First-principles data

4-layer GaS slab in the AbbA/BccB/CbbC/BccB stacking order, stacking order: bottom → top, anions: uppercase
functional: r²SCAN+rVV10
Δz between the facing atomic planes of layers 1 and 2 (bottom layer = 1): 3.183 angstrom
Δz between the facing atomic planes of layers 2 and 3 (bottom layer = 1): 3.201 angstrom
Δz between the facing atomic planes of layers 3 and 4 (bottom layer = 1): 3.207 angstrom

AbA–BcB–AbA–CaC–AbA–BcB-stacked 6-layer MoS2 slab, stacking order: bottom → top, anions: uppercase
functional: LDA
remark: not checked against measurements
Δz between the facing atomic planes of layers 1 and 2 (bottom layer = 1): 2.888 angstrom
Δz between the facing atomic planes of layers 2 and 3 (bottom layer = 1): 2.897 angstrom
Δz between the facing atomic planes of layers 3 and 4 (bottom layer = 1): 2.901 angstrom
Δz between the facing atomic planes of layers 4 and 5 (bottom layer = 1): 2.899 angstrom
Δz between the facing atomic planes of layers 5 and 6 (bottom layer = 1): 2.888 angstrom